Crystal  Space group  Method  V/N [A^3/atom]
AcNbO4  I41/a  r²SCAN  15.3
Ca2Al2O5  Ima2  r²SCAN  11.3
selenium monoxide  C2  r2SCAN+rVV10  17.6
Mg6As  Cmcm  r²SCAN  22.9
Cu3RuSi3  C2/m  r²SCAN  12.7
SnKN  P6_3mc  r²SCAN  20.6
GaGe14Bi  F-43m  r²SCAN  24.0
HoOsIr2B  P4/mmm  r²SCAN  14.6